First-principles data

A neutral Se vacancy (next to 3 Ta) in TaMoSe4 [P-6m2] (24-atom cell) was studied in DFT (PBE), where its density of electronic states g(E) within roughly 0.4 eV on either side of the Fermi level equals 0.221 states/eV per atom. Within MACE-MPA-0 (machine-learned potential), P incorporated on the O sublattice (3-fold site) in monoclinic PbAg₄SrO₄ [C2, No. 5] (1 of 12 replaced) is found to have a ΔE_sub of 2.49 eV. Cl incorporated on the Se sublattice in hexagonal HfSSe [P6̄m2, No. 187] (1 of 8 replaced) was studied in DFT (PBE) (remark: doubtful), where its density of electronic states g(E) within roughly 0.4 eV on either side of the Fermi level equals 0.267 states/eV per atom. As incorporated on the S sublattice (site 1 of 4) in monoclinic PtZr₃S₄Te₄ [Pm, No. 6] (1 of 8 replaced) was studied in rVV10, where its ΔE_sub equals 1.75 eV.